DD-PBE0 predicts that wurtzite ZnO (P63mc) (applied [0001]–[11-20] shear of +4.5%) has a calculated lowest direct bandgap of 2.374 eV. Experiment gives unstrained ZnO (wurtzite, P63mc) a band gap of 3.2 eV.
GGA-PBEsol gives monoclinic CsRb3Au2HCl (Pm) an average electron effective mass of 0.69 m_e.
GGA-PBEsol predicts that LiSiNO (R3m) has a cell volume per atom of 9.5 Å^3/atom.
RPA@r²SCAN gives trigonal ZnNbF6 (P312) (remark: doubtful: a missing or small moment may come from starting with too little spin, or none) a ΔHf of -2.84 eV/atom.
r²SCAN+D3(BJ)-ATM gives orthorhombic WPt2Cu (Pmmm) a ΔHf of -0.19 eV/atom.
r²SCAN predicts that InGa2Al2P5 (Cm) has a crystallographic density Dx of 3.598 g cm⁻³, an average distance from each atom to its closest neighbor of 2.380 Å, a unit cell dimension a of 20.41 Å, a unit-cell parameter b of 3.922 Å, a length of lattice vector c of 5.550 Å and a conventional unit cell angle β of 105.8 °.
r²SCAN gives Mg2Cd2HgTe5 (Imm2) a distance from Hg to its farthest first-shell neighbor of 2.853 Å.
GGA-PBEsol gives Fr2KScBr2Cl4 (I4/mmm) (remark: doubtful) a hole conductivity effective mass (directional harmonic mean) of 1.825 m_e.
GGA-PBEsol predicts that LaPtCuGa (R3m) has a lowest q = 0 optical phonon frequency ν_opt (minus sign if imaginary) of 68.07 cm-1, a 300 K lattice-scattering resistivity in the basal plane of 23.36 μΩ cm, a phonon resistivity ρph parallel to c at T = 300 K of 70.47 μΩ cm, a λep of 0.624 and a conduction-electron mean free path at 300 K of 4.690 nm.
HSE06 gives orthorhombic IrAgCu2 (Pmm2) a cell volume per atom of 14.0 Å^3/atom.
GGA-PBEsol gives hexagonal EuAuGe (P-6m2) (remark: doubtful: differences from other cells or methods may come from unequal k-meshes, smearings or other settings; without LO-TO splitting) a highest Γ-point phonon frequency of 181 cm-1.
HISS+SOC predicts that tetragonal Ga4AlP4As (I-4m2) has a cell volume per atom of 20.5 Å^3/atom.
r²SCAN gives rhombohedral CsZn2BO3Cl2 (R32) (-0.5% (0001) biaxial strain) (remark: without LO-TO splitting) a highest Γ-point phonon frequency of 1264 cm-1.
MACE-MPA-0 (machine-learned potential) gives rhombohedral Ti6GaO (R-3) a Hill-averaged shear modulus GH of 25.24 GPa, an isotropic Young's modulus in the Voigt–Reuss–Hill (VRH) scheme of 71.13 GPa, an elastic tensor component C11 of 201.8 GPa, an elastic tensor component C12 of 103.9 GPa, an elastic tensor component C13 of 83.14 GPa and an elastic tensor component C33 of 230.0 GPa.
r²SCAN predicts that orthorhombic W2B3 (Imm2) has a ΔHf of -0.30 eV/atom.
PET-OMat-S (machine-learned potential) gives CaReF6 (R-3) (-1% biaxial strain in the (11-20) plane) a lowest q = 0 optical phonon frequency ν_opt (minus sign if imaginary) of 17.97 cm-1.
rSCAN gives tetragonal ZrS (P4/nmm) (-0.8% (110) biaxial strain) a calculated band gap of 0.00 eV. When unstrained ZrS (NaCl type, Fm-3m) is measured, the band gap is 0 eV (a metal, no gap).
r²SCAN gives tetragonal Sn2PbSi (I-42d) (under uniaxial strain of +1% in the [110] direction) (remark: without LO-TO splitting) a highest Γ-point phonon frequency of 321 cm-1.
HSE12s predicts that tetragonal CaMgCu (I4mm) (remark: doubtful) has a DOS within ~0.2 eV of EF of 0.546 states/eV per atom.
LDA gives Heusler FeCo2Ge (+1.6% [111] uniaxial strain, lateral dimensions fixed) a DOS within ~0.2 eV of EF of 1.373 states/eV per atom, a mean Fermi speed of 1.883 10⁵ m/s, a spin polarisation near the Fermi level of -69.78 % and a maximum site-projected spin moment of 2.686 μB.
HSE06 gives orthorhombic Na4InI5 (Immm) a ΔHf of -1.28 eV/atom.
SevenNet-0 (machine-learned potential) predicts that monoclinic Lu2TaBiO8 (C2) has a lowest q = 0 optical phonon frequency ν_opt (minus sign if imaginary) of 76.76 cm-1.
PBEsol+DMFT gives tetragonal Fe2Co (I4/mmm) (12 GPa) a largest long-lived d-shell local moment in the paramagnetic state of 1.947 μB and a maximum equal-time d-shell moment of 2.424 μB.
PET-MAD-S 1.6 (machine-learned potential) predicts that MgCu2S2Se (I-4m2) has a lowest q = 0 optical phonon frequency ν_opt (minus sign if imaginary) of 84.34 cm-1.
r²SCAN gives tetragonal Cu2InGaSe4 (I-42m) (keeping the Cu2InGaS4 lattice) an average distance from each atom to its closest neighbor of 2.315 Å and an avg. NN distance at the Se site (4 neighbors) of 2.348 Å.
r²SCAN predicts that cubic TiNb3C4 (Pm-3m) has a cell volume per atom of 11.0 Å^3/atom.
GGA-PBEsol gives monoclinic Ca2In3Sn (Cm) a ΔHf of -0.46 eV/atom.
OFR2 gives orthorhombic RuP4 (C2221) a ΔHf of -0.46 eV/atom.
GGA-PBEsol predicts that monoclinic InGaSeS (Pm) (remark: doubtful) has a one-third of the trace of the high-frequency dielectric tensor of 9.053 and a long-wavelength refractive index n∞ averaged over polarisation directions of 3.009.
r²SCAN predicts that rhombohedral Na4SSe (R-3m) has a cell volume per atom of 24.3 Å^3/atom.
WC predicts that tetragonal CaZrIr2Al (I-4m2) has a calculated band gap of 0.00 eV.
r²SCAN predicts that tetragonal SrMgAg5 (I-4m2) has a DOS within ~0.2 eV of EF of 0.368 states/eV per atom.